First-principles data

Crystal & Symmetry & Case & Theory & Result \\
\hline
Mg2IrSn & P63/mmc & - & PBEsol & volume 19.0 Å³ per atom \\
Ti4N3 & No. 65 & - & r2SCAN & bulk modulus 240 GPa \\
Ta5B6 & No. 65 & dilute limit of Cr doping & r2SCAN & heat of solution of Cr 0.14 eV; heat of solution of Cr at saturation 0.52 eV; change of volume by one atom of Cr -3.6 Å³ \\
CsZn4As3 & P4/mmm & - & r2SCAN & energy of formation -0.41 eV per atom \\